formula & symmetry & system & method & remark & isotropic hyperfine coupling A_iso of the ⁷³Ge nucleus [MHz] & uniaxial part (A∥ − A_iso)/2 of the Ge-73 hyperfine tensor [MHz] \\
\hline
Ge & - & substitutional magnesium, at the measured lattice, charge -1, spin 1/2, about Cs symmetry, nucleus: Ge with 4 Ge at 2.42 to 2.46 Å, 2.42 Å from the atom with the most spin, mean of 2 alike & PBEsol on HSE06 geometries & not fully relaxed; probably depends on the cell's size; sensitive to the k-mesh; the isotropic part lacks core polarization & 0.28 & -1.23 \\
rutile GeO₂ & P4₂/mnm, no. 136 & technetium-for-germanium substitution, charge +1, spin 1, about C2h symmetry, nucleus: Ge with 6 O at 1.85 to 1.91 Å, 2.93 Å from the atom with the most spin, mean of 2 alike & hybrid DFT (HSE06) & the ground state is unsure; the isotropic part lacks core polarization & -15.9 & -0.51 \\